Relaxed structures from a DFT study of Si at the Σ13 (431)[-111] symmetric tilt grain boundary in fcc Cu

They can include metastable forms and reference structures, such as a clean host or a free molecule. Learned potentials proposed many of the starting structures, and made any amorphous part.

A bicrystal and its third vector (Cu203Si), relaxed in r2SCAN:
204
Lattice="8.2576 5.2632 -0.0028 -2.0644 10.5264 -0.0015 -0.0055 -0.0045 24.4245" pbc="T T T"
Cu -0.007 1.451 0.002
Cu 4.103 2.838 0
Cu 1.799 4.198 0
Cu 4.049 5.268 -0.001
Cu 2.058 6.72 0.002
Cu -0.025 8.097 0.003
Cu 6.168 8.097 0
Cu 3.864 9.461 0
Cu -0.075 10.527 -0.002
Cu 6.119 10.526 -0.001
Cu 4.124 11.984 -0.002
Cu 5.929 14.723 0
Cu 0.019 5.763 1.17
Cu 6.21 5.765 1.167
Cu 2.084 11.029 1.166
Cu 2.091 2.028 1.32
Cu 4.158 7.293 1.321
Cu 6.223 12.555 1.322
Cu -0.045 3.345 1.592
Cu 2.023 8.611 1.597
Cu 4.088 13.875 1.594
Cu 4.133 4.702 2.214
Cu 0.004 9.963 2.218
Cu 6.198 9.964 2.216
Cu 0.052 0.899 2.398
Cu 2.118 6.162 2.395
Cu 4.181 11.428 2.395
Cu 0.015 7.598 2.76
Cu 6.206 7.597 2.759
Cu 2.078 12.864 2.753
Cu 2.031 3.756 3.07
Cu 4.097 9.019 3.076
Cu 6.162 14.281 3.078
Cu 0.018 5.146 3.518
Cu 6.211 5.149 3.517
Cu 2.082 10.412 3.52
Cu 2.083 1.337 3.806
Cu 4.149 6.6 3.808
Cu 6.213 11.863 3.81
Cu 0.001 2.73 4.14
Cu 2.066 7.993 4.143
Cu 4.129 13.258 4.14
Cu 4.117 4.137 4.566
Cu -0.012 9.399 4.573
Cu 6.182 9.397 4.57
Cu 0.012 0.306 4.871
Cu 2.077 5.569 4.868
Cu 4.14 10.833 4.868
Cu 0.01 6.984 5.219
Cu 6.204 6.983 5.224
Cu 2.074 12.249 5.215
Cu 2.054 3.138 5.57
Cu 4.118 8.4 5.573
Cu 6.182 13.663 5.577
Cu -0.003 4.542 5.94
Cu 6.19 4.544 5.942
Cu 2.059 9.806 5.943
Cu 4.132 5.981 6.268
Cu 0 11.244 6.267
Cu 6.194 11.242 6.27
Cu 0.006 2.125 6.629
Cu 2.07 7.389 6.633
Cu 4.135 12.653 6.632
Cu 4.116 3.54 6.986
Cu -0.015 8.801 6.996
Cu 6.179 8.799 6.987
Cu 2.051 4.955 7.337
Cu 4.113 10.22 7.342
Cu 6.178 15.481 7.339
Cu 0.007 6.385 7.641
Cu 2.074 11.651 7.638
Cu 6.205 6.382 7.661
Cu 2.06 2.531 8.06
Cu 4.12 7.796 8.056
Cu 6.186 13.051 8.066
Cu -0.021 3.923 8.398
Cu 2.04 9.191 8.406
Cu 4.105 14.456 8.404
Cu 4.113 5.377 8.69
Cu -0.017 10.641 8.692
Cu 6.169 10.634 8.694
Cu 0.032 1.506 9.124
Cu 2.084 6.765 9.126
Cu 4.156 12.035 9.134
Cu 4.103 2.925 9.444
Cu 6.172 8.186 9.439
Cu -0.02 8.181 9.458
Cu 2.013 4.362 9.815
Cu 4.068 9.628 9.817
Cu 6.154 14.872 9.796
Cu -0.011 5.812 9.997
Cu 2.057 11.096 10.003
Cu 6.205 5.831 10.052
Cu 2.088 1.914 10.616
Cu 4.139 7.186 10.571
Cu 6.231 12.418 10.621
Cu -0.039 3.235 10.889
Cu 2.023 8.492 10.886
Cu 4.091 13.757 10.886
Cu 4.111 4.763 11.042
Cu -0.022 10.024 11.047
Cu 6.163 9.992 11.046
Cu 0.212 1.044 12.194
Cu 2.055 3.81 12.212
Si 6.243 5.196 12.215
Cu 0.046 5.263 12.219
Cu 2.313 6.326 12.196
Cu 6.195 7.604 12.211
Cu 0.009 7.692 12.209
Cu 4.126 9.038 12.211
Cu 2.144 10.505 12.219
Cu 4.388 11.572 12.193
Cu 2.06 12.93 12.207
Cu 6.18 14.329 12.211
Cu 4.103 4.758 13.381
Cu -0.03 10.017 13.382
Cu 6.156 9.987 13.378
Cu -0.045 3.227 13.537
Cu 2.017 8.483 13.538
Cu 4.086 13.749 13.53
Cu 2.079 1.907 13.8
Cu 4.129 7.179 13.846
Cu 6.223 12.412 13.796
Cu -0.024 5.804 14.439
Cu 6.192 5.825 14.377
Cu 2.044 11.088 14.425
Cu 2.003 4.355 14.609
Cu 4.057 9.621 14.606
Cu 6.144 14.865 14.627
Cu 4.094 2.918 14.976
Cu -0.029 8.174 14.969
Cu 6.163 8.18 14.983
Cu 0.022 1.499 15.305
Cu 2.074 6.758 15.302
Cu 4.146 12.029 15.285
Cu 4.101 5.37 15.733
Cu -0.029 10.634 15.729
Cu 6.156 10.627 15.73
Cu -0.032 3.914 16.031
Cu 2.029 9.183 16.023
Cu 4.095 14.448 16.016
Cu 2.05 2.524 16.361
Cu 4.11 7.788 16.365
Cu 6.176 13.044 16.355
Cu -0.004 6.378 16.79
Cu 6.194 6.375 16.764
Cu 2.063 11.645 16.785
Cu 2.04 4.947 17.086
Cu 4.101 10.212 17.081
Cu 6.167 15.474 17.084
Cu 4.105 3.533 17.437
Cu -0.026 8.794 17.433
Cu 6.168 8.792 17.436
Cu -0.004 2.118 17.8
Cu 2.059 7.382 17.796
Cu 4.125 12.646 17.788
Cu 4.121 5.974 18.155
Cu -0.011 11.237 18.154
Cu 6.183 11.235 18.154
Cu -0.014 4.535 18.489
Cu 6.179 4.537 18.481
Cu 2.048 9.799 18.486
Cu 4.107 8.393 18.85
Cu 6.171 13.655 18.845
Cu 2.043 3.13 18.852
Cu 0 6.977 19.21
Cu 6.193 6.976 19.199
Cu 2.064 12.242 19.206
Cu 0.001 0.298 19.557
Cu 2.066 5.561 19.56
Cu 4.129 10.826 19.552
Cu 4.106 4.13 19.856
Cu -0.023 9.391 19.856
Cu 6.171 9.39 19.854
Cu -0.01 2.723 20.289
Cu 2.055 7.986 20.286
Cu 4.119 13.25 20.28
Cu 2.072 1.33 20.617
Cu 4.138 6.592 20.615
Cu 6.202 11.856 20.613
Cu 0.008 5.139 20.911
Cu 6.201 5.141 20.906
Cu 2.071 10.405 20.909
Cu 4.086 9.012 21.347
Cu 6.151 14.274 21.345
Cu 2.02 3.749 21.353
Cu 0.004 7.59 21.67
Cu 6.195 7.59 21.665
Cu 2.067 12.857 21.667
Cu 0.041 0.892 22.03
Cu 2.107 6.155 22.033
Cu 4.171 11.421 22.025
Cu 4.123 4.695 22.209
Cu -0.007 9.956 22.21
Cu 6.187 9.957 22.206
Cu -0.056 3.337 22.837
Cu 2.012 8.603 22.832
Cu 4.077 13.868 22.827
Cu 2.08 2.02 23.104
Cu 4.147 7.285 23.102
Cu 6.212 12.547 23.102
Cu 0.008 5.755 23.259
Cu 6.2 5.757 23.255
Cu 2.073 11.022 23.254

A bicrystal and its third vector (Cu67Si), relaxed in r2SCAN:
68
Lattice="6.1932 0 0 2.0644 5.2632 -0.0002 0 -0.0008 24.4384" pbc="T T T"
Cu 1.982 0.013 -0.002
Cu 6.183 1.465 0
Cu 4.101 2.846 0.002
Cu 1.796 4.206 0.006
Cu 4.141 0.51 1.167
Cu 2.09 2.037 1.322
Cu 6.149 3.354 1.595
Cu 4.129 4.704 2.212
Cu 6.242 0.905 2.394
Cu 4.141 2.341 2.759
Cu 2.03 3.761 3.076
Cu 6.209 5.154 3.517
Cu 2.082 1.341 3.807
Cu 6.192 2.735 4.136
Cu 4.117 4.139 4.568
Cu 6.205 0.312 4.868
Cu 4.139 1.723 5.223
Cu 2.054 3.141 5.572
Cu 6.19 4.546 5.943
Cu 2.068 0.72 6.27
Cu 6.199 2.131 6.625
Cu 4.118 3.54 6.989
Cu 2.055 4.958 7.339
Cu 4.143 1.118 7.659
Cu 2.059 2.53 8.055
Cu 6.176 3.933 8.407
Cu 2.056 0.111 8.695
Cu 6.224 1.511 9.116
Cu 4.108 2.917 9.44
Cu 2.036 4.355 9.802
Cu 4.144 0.567 10.056
Cu 2.07 1.905 10.592
Cu 6.159 3.229 10.892
Cu 4.122 4.736 11.051
Cu 6.413 1.037 12.226
Cu 4.123 2.328 12.219
Cu 2.07 3.792 12.219
Si 6.257 5.193 12.218
Cu 4.125 4.737 13.387
Cu 6.161 3.231 13.547
Cu 2.074 1.907 13.848
Cu 4.149 0.569 14.38
Cu 2.039 4.357 14.636
Cu 4.111 2.918 14.999
Cu 6.228 1.513 15.322
Cu 2.06 0.112 15.742
Cu 6.18 3.935 16.03
Cu 2.063 2.532 16.383
Cu 4.147 1.119 16.778
Cu 2.059 4.96 17.099
Cu 4.121 3.541 17.449
Cu 6.203 2.133 17.813
Cu 2.072 0.722 18.168
Cu 6.194 4.548 18.494
Cu 2.057 3.142 18.866
Cu 4.142 1.725 19.215
Cu 6.209 0.314 19.57
Cu 4.121 4.141 19.869
Cu 6.195 2.737 20.302
Cu 2.086 1.344 20.631
Cu 6.213 5.155 20.921
Cu 2.033 3.763 21.362
Cu 4.144 2.342 21.68
Cu 6.246 0.907 22.044
Cu 4.133 4.706 22.222
Cu 6.151 3.355 22.846
Cu 2.092 2.039 23.117
Cu 4.144 0.511 23.27
